Ba2SrTi3O9 (Cmm2), neutral vacancy on the barium sublattice, pure-element reservoirs, 30-atom supercell by DFT (PBEsol) → defect formation energy 8.91 eV
BaPtBiO6 (P312), neutral vacancy on the oxygen sublattice, pure-element reservoirs, 27-atom supercell by r2SCAN meta-GGA → defect formation energy 0.98 eV